Simulation summary

Compound	Symmetry	Functional	Average volume per atom [A^3/atom]
BAsO3	Cc	r²SCAN	14
KCuAu2S2	P2_1/m	GGA-PBEsol	25